First-principles data

The (100) surface of ZrTiO4 (I-4m2) (3.9 Å film) was studied in HSE06, where its ionization energy equals 8.27 eV. Within MS2, an atomically thin sheet of Ge₄H (with Br for the outermost H) is found to have an ionization energy of 5.67 eV. Within r²SCAN+D3(BJ), the (101) surface of β-BaZn2As2 (I4/mmm) (3.9 Å film) is found to have an ionization energy of 4.09 eV. the ordered Mg₀.₇₅Zn₀.₂₅O(010) surface (C2/m) (7.5 Å film) was studied in RPBE, where its ionization energy equals 4.39 eV. The (10-11) surface of alpha-Al2O3 (R-3c) (6.0 Å film) was studied in r²SCAN+D3(BJ), where its ionization energy equals 8.55 eV. Within r²SCAN+D4, an atomically thin sheet of guanajuatite (Bi₂Se₃) (1 layer) is found to have an ionization energy of 5.80 eV. Within revPBE, a film with its surfaces parallel to the (0001) planes of Sb (about 7 Å thick) is found to have an ionization energy of 3.98 eV. Within PBE, the wurtzite BP(112̄0) surface (8.0 Å film) is found to have an ionization energy of 5.66 eV. An atomically thin sheet of BiSbTe₃ (P2₁/m) (1 layer) was studied in HSE06@PBE, where its ionization energy equals 5.30 eV. An atomically thin sheet of TiPBr (P3m1) (1 layer) was studied in HSE06 (remark: doubtful), where its ionization energy equals 5.99 eV. the ordered Mg₀.₅Cd₀.₅S(112̄0) surface (R3m) (4.1 Å film) was studied in LDA, where its ionization energy equals 6.56 eV. Within PBEsol, the (110) surface of Ta2O5 (Cmmm) (7.4 Å film) is found to have an ionization energy of 6.66 eV. the ordered GeS₀.₅Te₀.₅(010) surface (Cm) (4.0 Å film) was studied in r²SCAN, where its ionization energy equals 5.21 eV. Within PBE0@PBE, the (010) surface of GeSiO4 (Cmmm) (6.2 Å film) is found to have an ionization energy of 9.73 eV. Within PBEsol, the ordered HgS₀.₅Te₀.₅(112̄0) surface (R3m) (8.8 Å film) is found to have an ionization energy of 5.19 eV. An atomically thin sheet of ordered Hf₀.₅Zr₀.₅S₂ (C2/m) (2 layers) was studied in HSE06, where its ionization energy equals 6.90 eV.